| crystal | space group | case | theory | remark | result |
|---|---|---|---|---|---|
| Pd₃PtMg₂ | Cmmm | neutral Pd vacancy (next to 4 Mg, 4 Pd and 4 Pt), 36-atom supercell | DFT (r2SCAN) | - | D(E) averaged from about 0.4 eV below to about 0.4 eV above E_F 0.453 states/eV per atom |
| Sn₂Te₂Se | - | 2D form | hybrid DFT (HSE06) | - | vacuum work function 4.91 eV |
| Pt₂Ti₂S₃Se₅ | Pm | neutral S vacancy (site 2 of 3), 24-atom supercell | HSE06+D3(BJ) | - | D(E) averaged from about 0.4 eV below to about 0.4 eV above E_F 0.174 states/eV per atom |
| Mo₂TiHfN₄ | C2/m | (010) face, 4.3 Å thick film | DFT (LDA) | doubtful: it includes the strain energy of another functional's geometry | surface formation energy 2.99 J/m² |
| LiNa₃H₄Se₄ | P2 | - | DFT (LDA) | doubtful: it includes the strain energy of another functional's geometry | ΔH_mix relative to LiHSe (Ama2) and NaHSe (Ama2) 15.94 meV/atom |
| Al₄Cu₂Co | R-3m | neutral Cu vacancy, supercell size: 28 atoms, reference: pure elements | DFT (r2SCAN) | - | defect formation enthalpy ΔH_f 0.97 eV |
| Y₂CS | P6₃/mmc | As atom occupying a C lattice site, 1/8 substitution | DFT (r2SCAN) | - | substitution energy -1.43 eV |
| RhHfP | P31m | neutral Hf on the Rh site, supercell size: 27 atoms, reference: pure elements | r²SCAN+SOC | - | defect formation enthalpy ΔH_f 1.42 eV |
| Ir₃TbB₂ | P6/mmm | C atom occupying a B lattice site, 1/12 substitution | DFT (r2SCAN) | doubtful: it includes the strain energy of another functional's geometry | substitution energy 2.39 eV |
| AlPS₄ | C2/m | 2D form, 3-layer | rVV10 | - | EA 4.45 eV |
| PtCuF₆ | R-3 | - | hybrid DFT (HSE06) | - | maximum local spin moment 0.872 μB |
| Sn₂AuLa₅ | Pbam | Sb atom occupying a Sn lattice site, 1/8 substitution | PET-OMat-S (machine-learned potential) | - | substitution energy -0.76 eV |